DFT-HSE06 run on theta-Al₂O₃, F–F complex (FO–FO), charge -1, spin 1/2, on the O site with 3 Al at a mean 1.83 Å and the O site with 3 Al at a mean 1.79 Å, about C1 symmetry, nucleus: O with 3 Al at 1.79 to 1.84 Å, 3.36 Å from the atom with the most spin finished: p contribution to the site's PAW-sphere spin magnetisation = 0.017 electrons